{"formula": "gaseous ZnEt2(NCMe)", "case": "name: (acetonitrile)diethylzinc", "xc": "binary-encounter-Bethe (BEB) theory on Hartree-Fock orbitals with an ωB97M-V threshold", "remark": "not checked against measurements", "total electron-impact ionization cross section at 8 eV [Å²]": 0.0248, "total electron-impact ionization cross section at 10 eV [Å²]": 0.497, "total electron-impact ionization cross section at 12 eV [Å²]": 1.18, "total electron-impact ionization cross section at 15 eV [Å²]": 3.13, "total electron-impact ionization cross section at 20 eV [Å²]": 7.47, "total electron-impact ionization cross section at 30 eV [Å²]": 14.0}
{"formula": "gaseous HfCl(NH3)", "case": "name: amminechlorohafnium", "xc": "binary-encounter-Bethe (BEB) theory on Hartree-Fock orbitals with an ωB97M-V threshold", "remark": "not checked against measurements; its ionization threshold is unsure; Hartree-Fock's electronic state may differ from DFT's", "total electron-impact ionization cross section at 8 eV [Å²]": 1.26, "total electron-impact ionization cross section at 10 eV [Å²]": 2.68, "total electron-impact ionization cross section at 12 eV [Å²]": 3.84, "total electron-impact ionization cross section at 15 eV [Å²]": 5.86, "total electron-impact ionization cross section at 20 eV [Å²]": 8.37, "total electron-impact ionization cross section at 30 eV [Å²]": 11.2}
{"formula": "gaseous Ir(Me-amd)(C2H4)2", "case": "name: (N,N'-dimethylacetamidinato)bis(ethylene)iridium", "xc": "binary-encounter-Bethe (BEB) theory on Hartree-Fock orbitals with an ωB97M-V threshold", "remark": "not checked against measurements; Hartree-Fock's electronic state may differ from DFT's", "total electron-impact ionization cross section at 8 eV [Å²]": 0.268, "total electron-impact ionization cross section at 10 eV [Å²]": 1.07, "total electron-impact ionization cross section at 12 eV [Å²]": 2.65, "total electron-impact ionization cross section at 15 eV [Å²]": 5.65, "total electron-impact ionization cross section at 20 eV [Å²]": 12.0, "total electron-impact ionization cross section at 30 eV [Å²]": 21.7}
{"formula": "gaseous NiCp", "case": "name: (cyclopentadienyl)nickel", "xc": "binary-encounter-Bethe (BEB) theory on Hartree-Fock orbitals with an ωB97M-V threshold", "remark": "not checked against measurements; Hartree-Fock's electronic state may differ from DFT's", "total electron-impact ionization cross section at 8 eV [Å²]": 0.182, "total electron-impact ionization cross section at 10 eV [Å²]": 0.957, "total electron-impact ionization cross section at 12 eV [Å²]": 1.74, "total electron-impact ionization cross section at 15 eV [Å²]": 3.05, "total electron-impact ionization cross section at 20 eV [Å²]": 5.66, "total electron-impact ionization cross section at 30 eV [Å²]": 9.66}
{"formula": "gaseous Nb(OMe)", "case": "name: methoxoniobium", "xc": "binary-encounter-Bethe (BEB) theory on Hartree-Fock orbitals with an ωB97M-V threshold", "remark": "not checked against measurements; Hartree-Fock's electronic state may differ from DFT's", "total electron-impact ionization cross section at 8 eV [Å²]": 0.499, "total electron-impact ionization cross section at 10 eV [Å²]": 1.36, "total electron-impact ionization cross section at 12 eV [Å²]": 2.26, "total electron-impact ionization cross section at 15 eV [Å²]": 3.67, "total electron-impact ionization cross section at 20 eV [Å²]": 5.70, "total electron-impact ionization cross section at 30 eV [Å²]": 8.27}
{"formula": "gaseous Rh(Me-amd)(CO)", "case": "name: carbonyl(N,N'-dimethylacetamidinato)rhodium", "xc": "binary-encounter-Bethe (BEB) theory on Hartree-Fock orbitals with an ωB97M-V threshold", "remark": "not checked against measurements; Hartree-Fock's electronic state may differ from DFT's", "total electron-impact ionization cross section at 8 eV [Å²]": 0.167, "total electron-impact ionization cross section at 10 eV [Å²]": 0.745, "total electron-impact ionization cross section at 12 eV [Å²]": 1.69, "total electron-impact ionization cross section at 15 eV [Å²]": 3.60, "total electron-impact ionization cross section at 20 eV [Å²]": 7.86, "total electron-impact ionization cross section at 30 eV [Å²]": 14.7}
{"formula": "gaseous Y(OH)2", "case": "name: dihydroxoyttrium", "xc": "binary-encounter-Bethe (BEB) theory on Hartree-Fock orbitals with an ωB97M-V threshold", "remark": "not checked against measurements; Hartree-Fock's electronic state may differ from DFT's", "total electron-impact ionization cross section at 8 eV [Å²]": 1.23, "total electron-impact ionization cross section at 10 eV [Å²]": 2.01, "total electron-impact ionization cross section at 12 eV [Å²]": 2.55, "total electron-impact ionization cross section at 15 eV [Å²]": 3.48, "total electron-impact ionization cross section at 20 eV [Å²]": 4.98, "total electron-impact ionization cross section at 30 eV [Å²]": 6.81}
{"formula": "gaseous Ag(CNMe)", "case": "name: (methyl isocyanide)silver", "xc": "binary-encounter-Bethe (BEB) theory on Hartree-Fock orbitals with an ωB97M-V threshold", "remark": "not checked against measurements; Hartree-Fock's electronic state may differ from DFT's", "total electron-impact ionization cross section at 8 eV [Å²]": 1.31, "total electron-impact ionization cross section at 10 eV [Å²]": 2.08, "total electron-impact ionization cross section at 12 eV [Å²]": 2.60, "total electron-impact ionization cross section at 15 eV [Å²]": 3.58, "total electron-impact ionization cross section at 20 eV [Å²]": 5.60, "total electron-impact ionization cross section at 30 eV [Å²]": 8.60}
{"formula": "gaseous LuCl", "case": "name: lutetium monochloride", "xc": "binary-encounter-Bethe (BEB) theory on Hartree-Fock orbitals with an ωB97M-V threshold", "remark": "not checked against measurements; Hartree-Fock's electronic state may differ from DFT's", "total electron-impact ionization cross section at 8 eV [Å²]": 0.288, "total electron-impact ionization cross section at 10 eV [Å²]": 1.09, "total electron-impact ionization cross section at 12 eV [Å²]": 1.76, "total electron-impact ionization cross section at 15 eV [Å²]": 3.14, "total electron-impact ionization cross section at 20 eV [Å²]": 5.01, "total electron-impact ionization cross section at 30 eV [Å²]": 6.93}
{"formula": "gaseous GaMe(vinyl)", "case": "name: methyl(vinyl)gallium", "xc": "binary-encounter-Bethe (BEB) theory on Hartree-Fock orbitals with an ωB97M-V threshold", "remark": "not checked against measurements", "total electron-impact ionization cross section at 8 eV [Å²]": 0.165, "total electron-impact ionization cross section at 10 eV [Å²]": 0.521, "total electron-impact ionization cross section at 12 eV [Å²]": 1.23, "total electron-impact ionization cross section at 15 eV [Å²]": 2.41, "total electron-impact ionization cross section at 20 eV [Å²]": 4.87, "total electron-impact ionization cross section at 30 eV [Å²]": 8.20}
{"formula": "gaseous Ta(OMe)2", "case": "name: dimethoxotantalum", "xc": "binary-encounter-Bethe (BEB) theory on Hartree-Fock orbitals with an ωB97M-V threshold", "remark": "not checked against measurements; Hartree-Fock's electronic state may differ from DFT's; a ground state's spin is unsure", "total electron-impact ionization cross section at 8 eV [Å²]": 0.322, "total electron-impact ionization cross section at 10 eV [Å²]": 1.18, "total electron-impact ionization cross section at 12 eV [Å²]": 1.98, "total electron-impact ionization cross section at 15 eV [Å²]": 3.50, "total electron-impact ionization cross section at 20 eV [Å²]": 6.11, "total electron-impact ionization cross section at 30 eV [Å²]": 10.0}
{"formula": "gaseous Bi(NMe2)2", "case": "name: bis(dimethylamido)bismuth", "xc": "binary-encounter-Bethe (BEB) theory on Hartree-Fock orbitals with an ωB97M-V threshold", "remark": "not checked against measurements", "total electron-impact ionization cross section at 8 eV [Å²]": 0.345, "total electron-impact ionization cross section at 10 eV [Å²]": 1.05, "total electron-impact ionization cross section at 12 eV [Å²]": 2.11, "total electron-impact ionization cross section at 15 eV [Å²]": 4.08, "total electron-impact ionization cross section at 20 eV [Å²]": 8.34, "total electron-impact ionization cross section at 30 eV [Å²]": 14.6}
{"formula": "gaseous TiCpMe", "case": "name: (cyclopentadienyl)(methyl)titanium", "xc": "binary-encounter-Bethe (BEB) theory on Hartree-Fock orbitals with an ωB97M-V threshold", "remark": "not checked against measurements; Hartree-Fock's electronic state may differ from DFT's", "total electron-impact ionization cross section at 8 eV [Å²]": 0.258, "total electron-impact ionization cross section at 10 eV [Å²]": 0.834, "total electron-impact ionization cross section at 12 eV [Å²]": 2.01, "total electron-impact ionization cross section at 15 eV [Å²]": 3.87, "total electron-impact ionization cross section at 20 eV [Å²]": 7.64, "total electron-impact ionization cross section at 30 eV [Å²]": 12.9}
{"formula": "gaseous Ge(OMe)", "case": "name: methoxogermanium", "xc": "binary-encounter-Bethe (BEB) theory on Hartree-Fock orbitals with an ωB97M-V threshold", "remark": "not checked against measurements", "total electron-impact ionization cross section at 8 eV [Å²]": 0.316, "total electron-impact ionization cross section at 10 eV [Å²]": 0.823, "total electron-impact ionization cross section at 12 eV [Å²]": 1.27, "total electron-impact ionization cross section at 15 eV [Å²]": 2.21, "total electron-impact ionization cross section at 20 eV [Å²]": 3.83, "total electron-impact ionization cross section at 30 eV [Å²]": 6.13}
{"formula": "gaseous Al(dmae)", "case": "name: (2-dimethylaminoethoxo)aluminium", "xc": "binary-encounter-Bethe (BEB) theory on Hartree-Fock orbitals with an ωB97M-V threshold", "remark": "not checked against measurements", "total electron-impact ionization cross section at 8 eV [Å²]": 0.360, "total electron-impact ionization cross section at 10 eV [Å²]": 1.30, "total electron-impact ionization cross section at 12 eV [Å²]": 2.13, "total electron-impact ionization cross section at 15 eV [Å²]": 3.65, "total electron-impact ionization cross section at 20 eV [Å²]": 6.85, "total electron-impact ionization cross section at 30 eV [Å²]": 11.8}
{"formula": "gaseous RuCp2", "case": "name: bis(cyclopentadienyl)ruthenium", "xc": "binary-encounter-Bethe (BEB) theory on Hartree-Fock orbitals with an ωB97M-V threshold", "remark": "not checked against measurements; Hartree-Fock's electronic state may differ from DFT's", "total electron-impact ionization cross section at 8 eV [Å²]": 0.403, "total electron-impact ionization cross section at 10 eV [Å²]": 1.73, "total electron-impact ionization cross section at 12 eV [Å²]": 3.67, "total electron-impact ionization cross section at 15 eV [Å²]": 6.56, "total electron-impact ionization cross section at 20 eV [Å²]": 12.2, "total electron-impact ionization cross section at 30 eV [Å²]": 20.3}